We ran r2SCAN on V_O near the a-Al2O3/a-InGaZnO4 interface (2.4 Å into the amorphous InGaZnO4 from interface 1, at a site bonded to 2 Ga + 1 Zn) (remark: one site in one model; shallow levels aren't counted; a nearby site is lower; a lower state of another sort isn't counted; a lower structure may be missing) and found that its lowest-formation-energy charge state across the whole amorphous InGaZnO4 band gap is 2 e.
When interstitial H near the interface of amorphous SiO2 on amorphous InGaZnO4 (0.3 Å into the amorphous SiO2 from interface 2, bonded to 1 O at charge +1, bonded to 1 In + 1 Zn at charge -1) is calculated with TASK (remark: one site in one model; shallow levels aren't counted; its depth differs with its charge), the lowest-formation-energy charge state across the whole amorphous InGaZnO4 band gap is 1 e.
When V_O near the a-HfO2/a-InGaZnO4 interface (5.6 Å into the amorphous HfO2 from interface 2, at a site bonded to 3 Hf) is calculated with TASK (remark: one site in one model; shallow levels aren't counted; the defect moves or rebonds away from this site; a lower structure may be missing), the lowest-formation-energy charge state across the whole amorphous InGaZnO4 band gap is 2 e.